Calculated properties

Task: estimate the LAK on r²SCAN geometries result for an O atom (bonded to 2 In, 1 Ga and 1 Zn; 2.96 Å from the defect) at an O vacancy holding two H (charge +2; as one H on metal and a hydroxyl; the missing O was bonded to 3 In; nearest metals In at 2.0 Å, In at 2.1 Å, In at 2.3 Å, Zn at 3.1 Å and In at 3.2 Å) in amorphous form of InGaZnO4 (remark: such values missed their lab check; a learned potential made the glass; the sign means little, as η is near 1).
Answer: ¹⁷O QCC (C_Q) -1.46 MHz

Task: estimate the r²SCAN on HSE06 geometries result for interstitial Tc in Si (net charge -1, total spin 1, approximate point group Td) (remark: sensitive to the k-mesh).
Answer: net unpaired spin on all silicon atoms combined 1.21 electrons and net unpaired spin on all technetium atoms combined 0.79 electrons

Task: estimate the LAK + a wind-force scattering model result for the exchange of a solute In atom with a neighboring W vacancy in W in Im-3m (hop length 2.74 Å, hop vector (0.5, 0.5, 0.5) in units of the lattice vectors a, b, c) (remark: the same calculation in r2SCAN missed its lab check; the calculated sign isn't robust; its sign is often wrong in transition metals).
Answer: K (= Z*_w·ρ, j ∥ jump direction, negative along the electron flow) 7 μΩ cm

Q: What does DD-RSH-CAM give for a Sb atom occupying a Sn lattice site in inverse spinel SnZn2O4 in P4122 (remark: a further charge may be stable; this method missed its lab check)?
A: The highest stable defect charge state is 1 e and the minimum stable charge state is 0.00 e.

Q: What does transition-state theory on r²SCAN+rVV10 give for the reaction SiH4 → SiH3* + H* (opening one of the surface's Si-O bonds) on dried amorphous SiO2, with strained, exposed Si and 1.4 free OH per nm² (1.45 nm² cell, gas at 10 Pa) (remark: this method missed its lab check on sticking probabilities; one patch of a glass that a learned potential made; the product can fall back, so it assumes a further step that takes 1 s; the slab has a lower form)?
A: The log10 of the net turnover frequency in s⁻¹ at 150 °C, neglecting competing reactions is -0.2, the log10 of the net turnover frequency in s⁻¹ at 250 °C, neglecting competing reactions is 0.1, the log10 of the net turnover frequency in s⁻¹ at 350 °C, neglecting competing reactions is -0.6 and the log10 of the net turnover frequency in s⁻¹ at 450 °C, neglecting competing reactions is -2.1.

Q: What does PBEsol+SOC + Boltzmann transport give for C1 (fluorite) PtAl2(110) with one N* adsorbate per cell (in-plane cell area 148 Å²) (remark: the same calculation in r2SCAN missed its lab check on pure metals)?
A: The diffuse scattering fraction 1 - p (0 for specular scattering) is 0.647, the excess resistivity × film thickness per surface, thick-film limit, mean over current directions is 9.99 μΩ cm nm, the one surface's contribution to (ρ − ρ_0)d in a thick film with current along [1-10] is 9.84 μΩ cm nm, the one surface's contribution to (ρ − ρ_0)d in a thick film with current along [001] is 10.14 μΩ cm nm, the diffuse electron scattering cross section per defect is 45.0 Å² and the added resistivity × thickness versus the clean surface, scaled to one defect per nm² is 6.95 μΩ cm nm.

Q: What does rev-vdW-DF2 on r²SCAN+rVV10 geometries give for the reaction Si-N + NH3 → Si-NH2 + H-N of one molecule with one Si-N bond in H-containing amorphous SiBCN (8 at.% H, simulated as Si28B24N54C8H10) (reaction at one typical 1.74 Å bond, where the attacked Si has 4 N ligands and the departing N binds 1 B and 2 Si at 116° and 121° to that bond) (remark: not checked against measurements; the glass is a bond-switching model; other bonds change too; this glass's gap and easiest reactions may be those of defects)?
A: The energy of the unreacted molecule adjacent to the bond vs. the isolated molecule and guest-free glass is 0.43 eV.

Q: What does harmonic transition-state theory on optB88-vdW//rev-vdW-DF2 give for the reaction Rh(CH3)F5* + H* → RhF5* + CH4* on Rh(111) (remark: the same calculation in rev-vdW-DF2 missed its lab check on barriers; the saddle is only one stage's, and another may be higher; a much lower path may exist; DFT didn't follow the whole path)?
A: The common logarithm of the rate constant of the forward reaction in s⁻¹ per site, at 200 °C and unit coverages is -0.3, the common logarithm of the rate constant of the forward reaction in s⁻¹ per site, at 300 °C and unit coverages is 2.0, the common logarithm of the rate constant of the forward reaction in s⁻¹ per site, at 400 °C and unit coverages is 3.7 and the log10 of the reverse reaction rate per site in s⁻¹ at unit coverages and 300 °C is -4.1.